Simulation summary

We ran GFN1-xTB (tight binding) on Al2 As1 In1 P2 (space group I4̄m2, No. 119) (remark: without LO-TO splitting) and found that its top zone-centre optical mode is 389 cm-1.